Computed values

Sn5Ge4Si3 in #156 was studied in r2SCAN, where its lattice parameter a equals 4.211 angstrom, its c-axis lattice parameter equals 21.03 angstrom, its ρ_calc equals 4.979 g/cm³ and its mean nearest-neighbour (NN) spacing equals 2.560 angstrom.

Within vdW-DF2, C7H8N2O2 in #2 is found to have a calculated band gap of 2.37 eV.

Within LDA, Ba2Mg2Sb3 in #12 (remark: doubtful: the gap is so narrow that the bands may be inverted) is found to have a hole effective mass (harmonic mean over directions) of 0.357 m₀.

Hg3Cd3SSe5 in P3m1 was studied in PET-MAD-S 1.6 (machine-learned potential), where its formation enthalpy equals -0.50 eV/atom.